Computed values

a Si dangling bond (backed by two Si and one O) with added F near the interface of Hf0.5Zr0.5O2/SiO2 on Si(001), 0.5 Å into the Si from interface 4, the lower (001) face of Si against SiO2 by r2SCAN (remark: one site in one model; the site was built around H, so may be tight; a lower structure may be missing; not checked against measurements) => Eb (positive if bound) vs. F_i at a depth of 6.6 Å in Si, at EF = Ev(Si) 3.18 eV, binding energy relative to interstitial F at a depth of 6.6 Å in the Si (positive if bound) with the Fermi level at Si midgap 3.55 eV, energy cost of moving the bound F to an interstitial site 6.6 Å into the Si when the Fermi level lies at the Si conduction band minimum (CBM) 3.58 eV